SrPdZnSi₂ (100) (I4̄m2), slab thickness = 4.3 Å
functional: PBE
specific surface energy: 0.94 J m⁻²

Cu3Au-type MnNi₃ (111), slab thickness = 4.0 Å
functional: PBE
remark: doubtful: it includes the strain energy of another functional's geometry
specific surface energy: 2.29 J m⁻²

Ti₃CN₂ (101̄0) (P3̄m1), slab thickness = 7.8 Å
functional: PBEsol
specific surface energy: 3.35 J m⁻²

Ni₂AuAg (010) (C2/m), slab thickness = 8.3 Å
functional: r2SCAN
remark: doubtful: it includes the strain energy of another functional's geometry
specific surface energy: 1.29 J m⁻²

MgSiO₃ (100) (C2/m), slab thickness = 12.6 Å
functional: PBEsol
remark: doubtful: it includes the strain energy of another functional's geometry
specific surface energy: 0.28 J m⁻²

AlNbN₂ (112̄0) (R3̄m), slab thickness = 4.3 Å
functional: LDA
specific surface energy: 3.17 J m⁻²

TiNbC₂ (112̄0) (R3̄m), slab thickness = 7.7 Å
functional: r2SCAN
specific surface energy: 3.53 J m⁻²

CdAl₂SnSb₄ (010) (Cm), slab thickness = 6.7 Å
functional: vdW-DF
remark: doubtful: it includes the strain energy of another functional's geometry
specific surface energy: 0.49 J m⁻²

TaGeSi (0001) (P3₂12), slab thickness = 11.2 Å
functional: PBE
specific surface energy: 2.00 J m⁻²

hcp Pd (P63/mmc), (10-10) surface, 14.1 Å film
functional: PBEsol
specific surface energy: 1.73 J m⁻²
experimental value: Pd (fcc, Fm-3m): mean surface energy 2.1 J/m²

YVSi₂ (010) (Pmc2₁), slab thickness = 16.1 Å
functional: SevenNet-l3i5 (machine-learned potential)
specific surface energy: 1.34 J m⁻²

SrHfO₃ (100) (Pnma), slab thickness = 8.7 Å
functional: r2SCAN
specific surface energy: 1.46 J m⁻²